formula, case, method, remark, oxygen-17 quadrupolar coupling C_Q [MHz]
amorphous phase of InGaZnO4 (3 K/ps quench), "O atom (bonded to 1 In, 1 Ga and 1 Zn; 3.71 Å from the defect) at an O vacancy (charge 0; the missing O was bonded to 3 In; nearest metals In at 1.7 Å, In at 2.1 Å, In at 2.4 Å, Ga at 2.9 Å and Ga at 3.5 Å)", HSE06 on r2SCAN geometries, such values missed their lab check; a learned potential made the glass, -4.41